With r2SCAN meta-GGA, we obtain for AlN (P63mc) with C on 6.25% of the Al sites (3.0×10²¹ cm⁻³) (periodic array of neutral dopants, at the undoped r2SCAN lattice, site symmetry m, no spin-orbit coupling) (remark: not checked against measurements) a calculated mean energy of the second-lowest majority-spin impurity band in the gap (above the valence band edge) of 2.87 eV, a calculated bottom of the second-lowest majority-spin impurity band in the gap (above the valence band edge) of 2.73 eV, a calculated top of the second-lowest majority-spin impurity band in the gap (above the valence band edge) of 2.98 eV, a filling of the second-lowest majority-spin impurity band in the gap of 100 %, a share on C of the second-lowest majority-spin impurity band in the gap of 48 % and a share on C's neighbors of the second-lowest majority-spin impurity band in the gap of 32 %.